Simulation summary

Task: estimate the GGA-PBE result for Hf2Cd intermetallic in I4/mmm, #139.
Answer: formation energy from the elements -0.09 eV/atom